According to PET-OMat-S+D3(BJ) (machine-learned potential), C<sub>4</sub>H<sub>9</sub>PO<sub>4</sub>Se [Pc, monoclinic] has a volume of 11.1 Å³ per atom.
According to TASK, Ti<sub>2</sub>VSe<sub>6</sub> [C2/m, monoclinic] has a density of states within about 0.2 eV of the Fermi level of 0.376 states/eV per atom, a spin polarisation near the Fermi level of 72.86 % and a largest spin moment on one atom of 1.634 μB.